{"compound": "W0.5Ir0.4Ta0.1 metallic glass", "method": "r2SCAN", "remark": "a learned potential made the glass; this method failed its lab check", "total thermal conductivity at room temperature [W/(m K)]": 5.13, "charge-carrier thermal conductivity at room temperature [W/(m K)]": 4.52, "lattice component of the thermal conductivity at room temperature [W/(m K)]": 0.61}
{"compound": "amorphous Mo46B34Al20", "method": "r2SCAN", "remark": "a learned potential made the glass; this method failed its lab check", "total thermal conductivity at room temperature [W/(m K)]": 4.15, "charge-carrier thermal conductivity at room temperature [W/(m K)]": 3.52, "lattice component of the thermal conductivity at room temperature [W/(m K)]": 0.63}
{"compound": "a-W0.49Ni0.3N0.21", "method": "r2SCAN", "remark": "a learned potential made the glass; this method failed its lab check", "total thermal conductivity at room temperature [W/(m K)]": 4.49, "charge-carrier thermal conductivity at room temperature [W/(m K)]": 3.98, "lattice component of the thermal conductivity at room temperature [W/(m K)]": 0.51}
{"compound": "Ni0.67Ca0.16W0.05P0.12 metallic glass", "method": "r2SCAN", "remark": "a learned potential made the glass; this method failed its lab check", "total thermal conductivity at room temperature [W/(m K)]": 4.57, "charge-carrier thermal conductivity at room temperature [W/(m K)]": 3.99, "lattice component of the thermal conductivity at room temperature [W/(m K)]": 0.58}
{"compound": "Ni0.67Zr0.33 metallic glass", "method": "r2SCAN", "remark": "a learned potential made the glass; some cells are partly ordered; this method failed its lab check", "total thermal conductivity at room temperature [W/(m K)]": 5.17, "charge-carrier thermal conductivity at room temperature [W/(m K)]": 4.44, "lattice component of the thermal conductivity at room temperature [W/(m K)]": 0.73}
{"compound": "Ni0.5W0.5 metallic glass", "method": "r2SCAN", "remark": "a learned potential made the glass; this method failed its lab check", "total thermal conductivity at room temperature [W/(m K)]": 5.94, "charge-carrier thermal conductivity at room temperature [W/(m K)]": 5.36, "lattice component of the thermal conductivity at room temperature [W/(m K)]": 0.57}
{"compound": "a-Ta0.6Hf0.35N0.05", "method": "r2SCAN", "remark": "a learned potential made the glass; some cells are partly ordered; this method failed its lab check", "total thermal conductivity at room temperature [W/(m K)]": 4.99, "charge-carrier thermal conductivity at room temperature [W/(m K)]": 4.51, "lattice component of the thermal conductivity at room temperature [W/(m K)]": 0.47}
{"compound": "Zr0.32Cu0.31Ta0.19P0.18 metallic glass", "method": "r2SCAN", "remark": "a learned potential made the glass; this method failed its lab check", "total thermal conductivity at room temperature [W/(m K)]": 4.12, "charge-carrier thermal conductivity at room temperature [W/(m K)]": 3.61, "lattice component of the thermal conductivity at room temperature [W/(m K)]": 0.51}